* coincidence interface of Ru(0001) with Si-terminated 3C-SiC(111), 4:3 surface unit cells, twist angle 30°, in-plane strain in SiC of 1.4% and 1.4%: r²SCAN (remark: an idealized interface) lowest formation energy of an interfacial Ru vacancy (against bulk Ru) 1.96 eV, lowest formation energy of an interfacial Ru interstitial (against bulk Ru) 3.31 eV